First-principles data

With BEEF-vdW, we obtain for a (001) slab of CoNi<sub>2</sub> (#141) (10.3 Å thick film) (remark: doubtful) an electron spin polarization in an energy window around E<sub>F</sub> of -73.62 %. With HSE06 hybrid DFT, we obtain for Al<sub>3</sub>Ir<sub>2</sub> (#164) an electronic DOS in a window of about ±0.4 eV centered on the Fermi energy of 0.416 states/eV per atom. With r2SCAN+rVV10+SOC, we obtain for Ga4AlP4Sb (Cm) (remark: doubtful) a hole eff. mass (directional harmonic avg.) of 0.299 m0. Calculations on a (110) slab of Mg<sub>5</sub>Ni (#123) (4.4 Å thick film) with HSE06 hybrid DFT (remark: doubtful: it includes the strain energy of another functional's geometry) yield a γ<sub>surf</sub> of 0.85 J m⁻². With r2SCAN meta-GGA, we obtain for Hf2Ti7MnNb2N12 (I4mm) (middle pair) an electronic DOS in a window of about ±0.4 eV centered on the Fermi energy of 0.392 states/eV per atom, an electron spin polarization in an energy window around E<sub>F</sub> of -1.34 %, a net μ<sub>spin</sub> per cell of 8.233 μ_B, a largest local magnetic moment (spin contribution) of 3.801 μ_B and a pairwise interaction energy ΔE<sub>int</sub> (positive = repulsive) of -0.025 eV. Calculations on Ba2InGa3O8 (R-3m) with r2SCAN+D4 (remark: doubtful: it includes the strain energy of another functional's geometry) yield a ΔE<sub>f</sub> of -2.17 eV per atom. With DFT (PBEsol), we obtain for GaAl2N2As (P1) an electronic DOS in a window of about ±0.4 eV centered on the Fermi energy of 0.076 states/eV per atom. Calculations on CoCu<sub>3</sub>Ni<sub>2</sub> (#6) with HSE06 hybrid DFT yield a net spin moment of 0.61 Bohr magnetons per atom.